Computed values

When Pt₄PbSb₃ (Imm2) is calculated with r²SCAN, the E_f is -0.4 eV per atom.
We ran r2SCAN+rVV10 on RbOs₂P₂ (I4/mmm) and found that its E_f is -0.4 eV per atom.